Calculated properties

| compound | space group | case | method | result |
|---|---|---|---|---|
| 4H-SiC | - | N interstitial defect complexed with the C self-interstitial, 4H polytype, charge +1, Cs symmetry, local vibrational mode: the 2nd highest of 5 | DFT (r2SCAN) | fraction of the mode's kinetic energy localized on the defect's C atom 0.46; fractional contribution to the mode kinetic energy from one C neighbor 1.34 Å from the defect's C 0.36; fractional contribution to the mode kinetic energy from one C neighbor 1.42 Å from the defect's C 0.11; mode KE fraction on one Si (1.71 Å from defect C) 0.03; tilt of the defect C atom's oscillation direction away from the c-axis 73 deg |
| diamond cubic Si | Fd-3m | Bi on Si's site next to interstitial N, charge 0, Cs symmetry, local vibrational mode: the 3rd highest of 3, mostly of atoms other than the defect's N | DFT (r2SCAN) | mode KE fraction on one Si (1.76 Å from defect N) 0.44; mode KE fraction on one Si (1.71 Å from defect N) 0.23; mode KE fraction on one Si (1.74 Å from defect N) 0.20; fraction of the mode's kinetic energy localized on the defect's N atom 0.04 |
| quartz (SiO2) | P3_221 | substitutional F on the O site complexed with substitutional C on the Si site, charge -1, C1 symmetry, local vibrational mode: the 2nd highest of 3, in a phonon gap | DFT (r2SCAN) | fraction of the mode's kinetic energy localized on the defect's C atom 0.36; squared amplitude of the normalised mass-weighted eigenvector on one O atom at a distance of 1.40 Å from the defect C 0.18; squared amplitude of the normalised mass-weighted eigenvector on one O atom at a distance of 1.46 Å from the defect C 0.16; fraction of the mode's kinetic energy on a nearby Si atom (larger contribution of 2 such atoms) 0.12; fraction of the mode's kinetic energy on a nearby Si atom (smaller contribution of 2 such atoms) 0.05; squared amplitude of the normalised mass-weighted eigenvector on one O atom at a distance of 1.42 Å from the defect C 0.05 |